| crystal | case | theory | remark | mean energy of the Bi p level in the conduction band relative to the VBM [eV] | bottom of the Bi p level in the conduction band (above the valence band edge) [eV] | maximum energy of the Bi p level in the conduction band, relative to the valence band maximum [eV] | electron occupancy of the resonant Bi p level in the conduction band [%] | share on Bi of the Bi p level in the conduction band [%] |
|---|---|---|---|---|---|---|---|---|
| P63mc ZnO containing 1.2×10²¹ cm⁻³ of Bi_Zn substitutional defects (2.78% of Zn sites) | periodic dopants in the neutral charge state, lattice vectors of the r2SCAN-relaxed undoped host, spin-orbit effects omitted | HSE06 on r2SCAN geometries | not checked against measurements | 4.85 | 4.84 | 4.86 | 0.0 | 35 |